formula & symmetry & system & method & remark & result \\
\hline
Si₉Sn(021) & Cc & - & DFT (r2SCAN) & may be polar & surface formation energy 1.43 J m⁻² \\
B₁₃C₃N₁₂ & P-3m1 & neutral vacancy on the N sublattice, N-rich & DFT (r2SCAN) & - & formation energy E_f 6.43 eV \\